Q: What does vdW-DF3-opt2 give for Au3Zn in I4/mmm, #139?
A: The density of states within about 0.2 eV of the Fermi level is 0.310 states/eV per atom and the mean Fermi velocity is 11.32 10⁵ m/s.

Task: estimate the HISS result for Au2AgZn in P4/mmm, #123.
Answer: density of states within about 0.2 eV of the Fermi level 0.234 states/eV per atom and mean Fermi velocity 11.72 10⁵ m/s

Q: What does r²SCAN+D3(BJ) give for HfTiSe2Te2 in P-3m1 (+1.5% uniaxial strain along [11-20])?
A: The density of states within about 0.2 eV of the Fermi level is 0.408 states/eV per atom, the energy relative to the unstrained cell is 1.694 meV/atom and the uniaxial stress, positive in tension is 1.375 GPa.

Task: estimate the N12 result for L10 AuCu in P4/mmm, #123.
Answer: density of states within about 0.2 eV of the Fermi level 0.281 states/eV per atom and mean Fermi velocity 9.831 10⁵ m/s

Task: estimate the optB86b-vdW result for Mn3Mo in Immm, #71.
Answer: density of states within about 0.2 eV of the Fermi level 1.328 states/eV per atom, mean Fermi velocity 2.536 10⁵ m/s, spin polarisation near the Fermi level 43.62 % and largest spin moment on one atom 1.523 μB

Q: What does DFT (PBEsol) give for Co4Ti3Fe in Im-3m, #229?
A: The density of states within about 0.2 eV of the Fermi level is 1.516 states/eV per atom, the spin polarisation near the Fermi level is -40.85 % and the largest spin moment on one atom is 2.471 μB.

Task: estimate the rMS-RPBEl result for AuIn in Pnma, #62.
Answer: density of states within about 0.2 eV of the Fermi level 0.290 states/eV per atom

Task: estimate the MS0 result for IrPt7 in Fm-3m.
Answer: density of states within about 0.2 eV of the Fermi level 1.666 states/eV per atom

Q: What does revTPSS give for LiSrZnF6 in P312 (remark: doubtful: a missing or small moment may come from starting with too little spin, or none)?
A: The density of states within about 0.2 eV of the Fermi level is 1.028 states/eV per atom.

Task: estimate the WC result for AgSn2 in Fm-3m (+1.6% biaxial strain in the (111) plane).
Answer: density of states within about 0.2 eV of the Fermi level 0.506 states/eV per atom and mean Fermi velocity 9.985 10⁵ m/s

Task: estimate the DFT (PBEsol) result for CuCo2Al3 in P4/mmm, #123.
Answer: density of states within about 0.2 eV of the Fermi level 0.411 states/eV per atom, shear modulus (Hill average) 100.3 GPa, Young's modulus (Hill average) 251.3 GPa, elastic constant C11 275.9 GPa, elastic constant C12 117.8 GPa and elastic constant C13 128.1 GPa

Q: What does DFT (PBEsol) give for YRu2AlSi in I4mm, #107?
A: The density of states within about 0.2 eV of the Fermi level is 0.392 states/eV per atom, the shear modulus (Hill average) is 48.13 GPa, the Young's modulus (Hill average) is 129.8 GPa, the elastic constant C11 is 247.8 GPa, the elastic constant C12 is 101.5 GPa and the elastic constant C13 is 99.49 GPa.